Computed values

- reaction Si<sub>2</sub>H<sub>6</sub>(a) → SiH<sub>3</sub>SiH<sub>2</sub>(a) + H(a) on RhSi(011) in the MnP structure with Si termination (axes b < a < c): rev-vdW-DF2 (remark: this method missed its lab check; further bonds break past the saddle) forward activation barrier from the adsorbed reactant 0.01 eV, transition-state energy relative to the gas-phase reactant -0.85 eV
- freestanding (112)-oriented tetragonal HfO<sub>2</sub> (P42/nmc) thin film with a thickness of 8 cation layers, indexed on a 3.6 × 3.6 × 5.2 Å cell, with 1 × (O replaced by NH) on each face per 36 Å² cell: r2SCAN on r2SCAN+rVV10 geometries (remark: not checked against measurements; it may have no barrier to the lower form; only metastable) surface energy per unit area (mean of both faces, relative to the crystal and free NH3 and H2O at 0 K) 2.2 J/m^2, ΔE vs. bulk m-phase (P21/c) and free NH<sub>3</sub> and H<sub>2</sub>O at 0 K 761.3 meV per cation
- reaction Al(CH<sub>3</sub>)<sub>3</sub>* → Al(CH<sub>3</sub>)<sub>2</sub>* + CH<sub>3</sub>* on Al/Ir-terminated IrAl(110) precovered with 2.9 PF<sub>3</sub> per nm², 1.02 nm² cell: harmonic transition-state theory on rev-vdW-DF2 (remark: this method missed its lab check on clean surfaces' barriers; no saddle, as the path falls straight to the products) base-10 logarithm of the reaction probability per incident gas molecule at 300 °C, if not blocked by the layer 0.0
- RuTi (Pm-3m), Ta migration by the vacancy mechanism, on Ti's site, paired with a vacancy of Ti: optB86b-vdW on r2SCAN geometries (remark: not checked against measurements) impurity–vacancy binding energy (positive if attractive) 0.15 eV
- amorphous SiO2 with one OH group to six Si (modelled as Si36O75H6), reaction Si-OH + HBr → Si-Br + H2O of one molecule with one Si-OH bond, at one 1.61 Å bond picked as typical, with the attacked Si bonded to 4 O, and the leaving O to 1 H and 1 Si at an angle of 121° to the bond: rev-vdW-DF2 on r2SCAN+rVV10 geometries (remark: the same calculation in r2SCAN+rVV10 missed its lab check on reaction energies; the glass is a bond-switching model; includes a lasting rearrangement of the glass) net reaction energy (zero at infinitely separated molecule and glass, byproduct evolved as free gas, exothermic negative) 0.65 eV
- clean Si(100)-p(2×2) buckled-dimer surface after addition of 10.2 Br atoms per nm², recoil ejection of SiBr3 from the surface, kick along the outward normal to the group SiBr3 as a whole, which has 1 Si-Si bond to the surface and whose Si lies 1.15 Å below the highest atom, 1.18 nm² cell at 0 K: r2SCAN+rVV10 on r2SCAN geometries (remark: the same calculation in r2SCAN missed its lab check on differences between elements' cohesive energies) frozen-fragment dissociation energy for loss of neutral SiBr<sub>3</sub> 2.74 eV
- cubic yttrium oxide (Ia-3), nearest-neighbor Va<sub>O</sub>–H<sub>i</sub> pair, charge +1, C1 symmetry: PBEsol at r2SCAN's lattice (remark: the H fills the vacancy) average distance between the defect H atom and 3 neighboring Y atoms 2.381 Å
- 3C-silicon carbide (F-43m), nearest-neighbor N<sub>C</sub>–Va<sub>C</sub> pair, 3C polytype, charge 0, Cs symmetry, atom: the defect's N, with 3 Si as neighbours: r2SCAN meta-GGA single-atom spring constant k<sub>max</sub> along the stiffest direction with all other atoms clamped 26.2 eV/Å², self-force constant along the middle principal axis with the rest of the lattice frozen 25.2 eV/Å², minimum principal value of the onsite force-constant tensor Φ<sub>ii</sub> (all other atoms clamped) 10.4 eV/Å²
- the reaction (CH3)2NNH2* → N(CH3)2* + NH2* on Mo(110) precovered with 5.3 Br per nm², 1.12 nm² cell: harmonic transition-state theory on optB88-vdW//rev-vdW-DF2 (remark: the same calculation in rev-vdW-DF2 missed its lab check on clean surfaces' barriers; the layer rearranges into a higher form than its reference, and a lower one may exist; may be too fast, as any rise to the separated fragments isn't counted) lg(k<sub>fwd</sub>/s⁻¹) at 200 °C 9.1, lg(k<sub>fwd</sub>/s⁻¹) at 300 °C 9.9, lg(k<sub>fwd</sub>/s⁻¹) at 400 °C 10.4
- InGaZnO<sub>4</sub> (amorphous, surface OH: 6.9 nm⁻²), band of the torsion of OH bonded to Si (one mode per cell) at the reacting site after the step O-Si(SiCl3)Cl2* + H2O → O-Si(SiCl3)Cl(OH)* + HCl (earlier: Si2Cl6 binds at O-H and loses Cl as HCl; SiCl3 = trichlorosilyl), 1.2 nm² cell: DFT (PBEsol) (remark: not checked against measurements; one small patch, and a learned potential made the glass; another conformer than in r2SCAN+rVV10; the product may have lower forms; rough, from few k-points) absolute IR intensity A per cell (E ∥ surface, both directions summed) 140 km/mol
- amorphous Ga-Zn-O with Ga:Zn = 1:5, Zn atom (bonded to 4 O; 3.75 Å from the defect) at interstitial H (charge -1; as a hydroxyl; nearest metals Zn at 2.3 Å, Zn at 2.3 Å, Zn at 2.4 Å, Zn at 2.4 Å and Zn at 2.5 Å): LAK on r2SCAN geometries (remark: such values missed their lab check; a learned potential made the glass; it may ionize in a larger cell; metals trap two of the electrons, and in HSE06 such forms are almost never as stable as charge +1; includes a lasting rearrangement of the glass; the sign means little, as η is near 1) C_Q (e²qQ/h) of ⁶⁷Zn 9.1 MHz
- aluminum nitride, Sb<sub>N</sub>, net spin 3 μB at charge +3 and 2 μB at charge +2: HISS (remark: the spin is unsure) total mass-weighted distortion ΔQ (+3/+2) 1.57 amu^½ Å, maximum atomic displacement between charge states +3 and +2 0.10 Å
- Ni2Si (Pnma), Ca migration by the vacancy mechanism, on Ni's site, paired with a vacancy of Ni, axes b < a < c: RPBE on r2SCAN geometries (remark: the same calculation in r2SCAN missed its lab check; an upper bound) activation energy of diffusion at a fixed vacancy concentration 1.04 eV
- calcium and tantalum co-doped HfO<sub>2</sub>, monoclinic P21/c polymorph, 3.12% and 6.25% of cation sites respectively, stress-free, one quasi-random Hf29Ta2CaO64 cell: DFT (PBEsol) (remark: not checked against measurements) min(a<sub>pc</sub>, b<sub>pc</sub>, c<sub>pc</sub>) 5.098 Å, intermediate pseudocubic lattice parameter 5.175 Å, longest pseudocubic axis 5.272 Å
- baddeleyite (zirconia), nearest-neighbor F<sub>O</sub>–F<sub>i</sub> pair, charge -1, spin 1/2, on the O site with 3 Zr at a mean 2.09 Å, about C1 symmetry, nucleus: Zr with 6 O at 2.13 to 2.30 Å and 2 F at 2.31 to 2.52 Å, with the most spin: HSE06 hybrid DFT (remark: hardly checked against measurements for such a metal; the orbital term is left out, and may be large; the isotropic part lacks core polarization) anisotropic component (A∥ − A<sub>iso</sub>)/2 of the ⁹¹Zr hyperfine tensor -15.6 MHz
- the gas-phase ligand exchange InF3 + SiH2Cl2 → InHF2 + SiHCl2F: PW6B95-D3(BJ)//ωB97X-D3(BJ) (remark: not checked against measurements) H(TS) − H(separated reactants) at 298 K on the singlet (S = 0) surface -14.7 kJ/mol